{"compound": "hexagonal ZrPtIn", "space_group": "P-62m", "method": "SevenNet-0 (machine-learned potential)", "remark": "without LO-TO splitting", "highest zone-center phonon frequency [cm-1]": 167}
{"compound": "rhombohedral ordered In0.6Ga0.4As0.2Sb0.8", "space_group": "R3m", "method": "LDA", "volume [Å³/atom]": 30.1}
{"compound": "orthorhombic TaNb2Cr2Mo", "space_group": "Cmmm", "system": "(010)-plane biaxial strain: +1.2%", "method": "r2SCAN", "density of states within about 0.2 eV of the Fermi level [states/eV per atom]": 0.778, "energy relative to the unstrained cell [meV/atom]": 4.407, "mean in-plane stress, positive in tension [GPa]": 3.666}
{"compound": "tetragonal ordered RbBa0.5Sr0.5Sb", "space_group": "P-4m2", "method": "PBEsol", "lowest optical phonon at the zone centre (negative if imaginary) [cm⁻¹]": 49.45}
{"compound": "monoclinic ordered TlHf0.5Zr0.5S2Cl", "space_group": "Pm", "method": "HSE06", "remark": "doubtful: two programs disagree under PBEsol", "β of the conventional cell [°]": 104.6}
{"compound": "InGaF6", "space_group": "R-3", "method": "RS-DDH+SOC", "computed smallest direct gap [eV]": 9.854}
{"compound": "Ge2C3", "space_group": "C2/m", "method": "HSE06", "density [g/cm³]": 5.620, "mean distance to the nearest neighbour [Å]": 1.760, "lattice constant a [Å]": 15.74, "lattice constant b [Å]": 3.114, "lattice constant c [Å]": 4.552, "β of the conventional cell [°]": 106.2}
{"compound": "cubic perovskite cesium magnesium trichloride", "system": "P = 2 GPa", "method": "r2SCAN", "lattice constant a [Å]": 4.995, "density [g/cm³]": 3.512, "mean distance to the nearest neighbour [Å]": 2.704, "shortest distance from Mg to its first shell of neighbours [Å]": 2.497, "longest distance from Mg to its first shell of neighbours [Å]": 2.497, "change in volume [%]": -4.848, "expt.": "CsMgCl3 (hexagonal, CsNiCl3 type, P63/mmc) at ambient pressure: density = 3.07 g/cm³ (single crystal, directly measured density)"}
{"compound": "rhombohedral KIrS2", "space_group": "R-3m", "method": "HSE06", "computed band gap [eV]": 2.33}
{"compound": "HfCuZn2", "space_group": "F-43m", "method": "r2SCAN", "density of states within about 0.2 eV of the Fermi level [states/eV per atom]": 0.304, "mean Fermi velocity [10⁵ m/s]": 7.681, "Drude plasma energy (mean over directions) [eV]": 5.747, "resistivity times mean free path, ρλ (mean over directions) [10⁻¹⁶ Ω m²]": 11.81}
{"compound": "CsNa2LaI6", "space_group": "R3", "method": "WC", "volume [Å³/atom]": 44.2}
{"compound": "tetragonal beryllia", "space_group": "P4_2/mnm", "system": "+1% [110] uniaxial strain", "method": "HSE06", "lattice constant a [Å]": 4.616, "lattice constant c [Å]": 2.673, "density [g/cm³]": 2.917, "mean distance to the nearest neighbour [Å]": 1.614, "shortest distance from Be to its first shell of neighbours [Å]": 1.611, "longest distance from Be to its first shell of neighbours [Å]": 1.670, "expt.": "unstrained BeO (β, P42/mnm): a = 4.75, c = 2.74 Å (high-temperature phase, prepared at 2100 C, X-ray diffraction); unstrained BeO (β, tetragonal, P42/mnm): density = 2.69 g/cm³ (theoretical density, high-temperature phase)"}
{"compound": "MnP-type tungsten phosphide", "space_group": "Pnma", "system": "biaxially strained by +4.5% in the (001) plane, cell otherwise fixed", "method": "WC", "density of states within about 0.2 eV of the Fermi level [states/eV per atom]": 0.527}
{"compound": "orthorhombic CoPt3O6", "space_group": "Cmmm", "system": "P = 2 GPa", "method": "r2SCAN", "remark": "not the ground state; without LO-TO splitting", "highest zone-center phonon frequency [cm-1]": 747}
{"compound": "Sr4PbSe5", "space_group": "I4/m", "method": "GLLB-SC", "mean electron effective mass [m_e]": 0.29}
{"compound": "P2Te", "space_group": "P21/m", "system": "on the lattice of P2Se", "method": "r2SCAN+D3(BJ)", "mean distance to the nearest neighbour [Å]": 2.315, "mean distance from the Te site to its 2 nearest neighbours [Å]": 2.502}